{"formula": "Ag2As2S3Se3", "sg": "Cm", "xc": "DFT (PBEsol)", "V/N [Å³ per atom]": 22}
{"formula": "monoclinic C4 Ge1 Si3 Sn2", "sg": "Cm", "case": "nitrogen on the carbon site (site 4 of 4), 1 of 12 replaced", "xc": "MACE-MPA-0 (machine-learned potential)", "ΔE_sub [eV]": -1.1}
{"formula": "beta-silicon nitride", "sg": "P6_3/m", "case": "(0001) surface plane, 4.4 Å thick layer", "xc": "DFT (PBE)", "remark": "doubtful: it includes the strain energy of another functional's geometry", "γ_surf [J m⁻²]": 2.8, "experiment": "Si3N4 (phase not stated): mean surface energy 1.8 J/m² (powder, clean, not oxidised)"}
{"formula": "monoclinic Mo1 Se4 Te4 W3", "sg": "Pm", "xc": "PBE+D3(BJ)", "volumetric mass density [g/cc]": 9.105, "mean distance to the closest neighbouring atom [Å]": 2.614, "lattice parameter a [Å]": 6.094, "unit-cell parameter b [Å]": 3.358, "c-axis lattice parameter [Å]": 13.17, "conventional unit-cell parameter β [degrees]": 94.13}